| Compound | Symmetry | Case | measured | Functional | Remark | Result |
|---|---|---|---|---|---|---|
| trigonal TaWN | P31m, No. 157 | on the lattice of TaNbN | - | DFT-PBEsol | - | phonon-induced electrical resistivity parallel to the basal plane at 300 K 81.20 μΩ cm; phonon contribution to the c-axis resistivity at 300 K 48.27 μΩ cm; e-ph coupling constant 0.778; electronic mean free path ℓ at 300 K 2.562 nm |
| orthorhombic ordered KTa0.5Nb0.5O3 | Imm2, No. 44 | -1% biaxial strain in the (010) plane | unstrained KTa0.5Nb0.5O3 (alloy): band gap 3.6 eV | r²SCAN+rVV10 | doubtful: the cell's symmetry or starting geometry may have kept it from a lower structure | calculated Eg 2.22 eV |
| tetragonal NaHgSbTe4 | I-4, No. 82 | - | - | hybrid DFT (HSE06) | - | calculated Eg 1.60 eV |
| monoclinic Ti2ZrSnS8 | Cm, No. 8 | - | - | HSE06+D3(BJ) | - | V/N 20.1 Å^3/atom |
| Nb10FeRe | I4/mmm | - | - | DFT-PBEsol | - | net magnetic moment μ 0.03 μ_B/atom |
| cubic Ba3InN | Pm-3m, No. 221 | - | - | MACE-MPA-0 (machine-learned potential) | - | highest Gamma-point phonon wavenumber of the calculated cell 239.5 cm⁻¹ |
| rhombohedral Ca2BiSbO6 | R3, No. 146 | - | - | DFT (LDA) | - | average high-frequency dielectric constant 4.845; directionally averaged long-wavelength refractive index 2.201; signed birefringence (nε − nω) -0.006 |
| ScAl2CNO | R-3m | - | - | DFT (LDA) | - | V/N 10.9 Å^3/atom |
| rhombohedral ordered PbSnSe0.5Te1.5 | R3m, No. 160 | - | - | PBEsol0 | - | calculated Eg (direct) 1.005 eV |
| cubic Co2MnSb | Fm-3m, No. 225 | on the lattice of Co2MnGa | - | DFT-PBEsol | without LO-TO splitting | highest-frequency Γ mode without LO–TO splitting 318 cm⁻¹ |
| Cs2BaCd2O4 | C2/m | - | - | DFT-PBEsol | - | conduction-band effective mass 0.38 m₀ |
| trigonal ordered BeCd0.5Zn0.5Te2 | P3m1, No. 156 | - | - | DFT (LDA) | - | orientationally averaged effective hole mass (harmonic average) 0.310 m₀ |
| orthorhombic PtNi2 | Cmcm, No. 63 | - | - | r²SCAN+rVV10 | - | V/N 12.2 Å^3/atom |
| tetragonal ZrNbSn | I4/mmm, No. 139 | +1% biaxial strain in the (110) plane | - | DFT-PBEsol | - | density of states within about 0.2 eV of the Fermi energy 0.575 states/eV per atom; E_strain 4.237 meV atom⁻¹; mean in-plane normal stress in the tension-positive convention 3.182 GPa |
| tetragonal Ga2STe2 | I4_1md, No. 109 | on the lattice of In2STe2 | - | DD-PBE0 | - | calculated Eg 1.40 eV |
| monoclinic Ta2NbN3 | Cm, No. 8 | - | - | PBEsol+DMFT | - | maximum dynamically screened moment of a d shell in the paramagnetic state 0.000 μB; maximum short-time (τ = 0) d-shell moment 1.567 μB; m*/m_band 1.030 |